compound; space group; case; theory; remark; surface energy σ [J/m²]
CaNi4Sn2; I4/mcm; (101) surface, 8.1 Å film; HSEsol; doubtful: it includes the strain energy of another functional's geometry; 1.51
Ag3Zn4Al4 (100) surface; P-1, triclinic; 4.7 Å film; HSEsol; doubtful: it includes the strain energy of another functional's geometry; 1.06